First-principles data

r2SCAN-D4//ωB97X-D3(BJ) predicts that gaseous RuO2I2⁻ (doublet, anion of: diiododioxoruthenium) has an electronic energy of the quartet relative to the doublet of 0.14 eV.

r2SCAN-D4//ωB97X-D3(BJ) gives gaseous RuOCl2⁺ (doublet, cation of: dichlorooxoruthenium) an electronic energy of the quartet relative to the doublet of 0.11 eV.

B2GP-PLYP-D3(BJ)//ωB97X-D3(BJ) predicts that gaseous IrCl(NH2) (name: amidochloroiridium) (remark: a ground state's spin is unsure; spin-contaminated) has an electronic energy of the quartet relative to the doublet of 0.02 eV.

B2GP-PLYP-D3(BJ)//ωB97X-D3(BJ) predicts that gaseous RuFCl3⁺ (doublet, cation of: trichlorofluororuthenium) has an electronic energy of the quartet relative to the doublet of 0.29 eV.